## monoclinic platinum sesquisulfide [#12], B on the S site (B_S) (site 3 of 3), substituted fraction x = 1/18
r2SCAN+D3(BJ) results
mean density of states in a window of roughly ±0.4 eV centred on EF: 0.191 states/eV per atom

## cubic As₁₂PrRu₄ [#204], Ir on the Ru site (Ir_Ru), substituted fraction x = 1/8
HISS results
mean density of states in a window of roughly ±0.4 eV centred on EF: 0.262 states/eV per atom
spin polarization near EF: 3.30 %
net spin magnetic moment per cell: 3.965 Bohr magnetons
largest on-site spin moment: 2.031 Bohr magnetons